DFT results

CuSnSb (space group F-43m) / vdW-DF-cx / enthalpy of formation 0.1 eV atom⁻¹
MnIr4CuGa2 (space group P4/mmm) / GAM / magnetic moment per atom 0.0 μ_B/atom
Ba2WTiO6 (space group Fm-3m) / RPA@r2SCAN / enthalpy of formation -3.0 eV atom⁻¹
W4CuAgGa2 (space group Pm), (001) biaxial strain, ε = -1.5% / SevenNet-0 (machine-learned potential) (remark: doubtful: it relaxed to a cell whose proportions differ from the given one's by over 8%) / E(ε) − E(0) 5.921 meV per atom / direction-averaged in-plane stress σip (positive for tension) -4.180 GPa